First-principles data

Task: estimate the MS-PBEl result for a slab cut parallel to the (010) plane of Sc6SiSe5 (about 12 Å thick ({110} on the underlying cubic axes), with Al for the outermost Sc).
Answer: density of electronic states g(E) within roughly 0.2 eV on either side of the Fermi level 0.311 states/eV per atom

Task: estimate the LDA result for the (110) surface of ScNi2Zn in P4/mmm (4.4 Å film) (remark: doubtful).
Answer: density of electronic states g(E) within roughly 0.2 eV on either side of the Fermi level 0.539 states/eV per atom